r2SCAN run on ordered Hf0.25Ti0.75 (No. 194) finished: shear modulus = 53 GPa, Young's modulus = 138 GPa
r²SCAN+rVV10 run on CuAu-ordered CuAlS2 finished: shear modulus = 37 GPa, Young's modulus = 98 GPa
PBEsol run on CaNi3B2 (No. 191) finished: shear modulus = 91 GPa, Young's modulus = 234 GPa
r²SCAN+U run on GeMoO4 (No. 14) finished: shear modulus = 118 GPa, Young's modulus = 304 GPa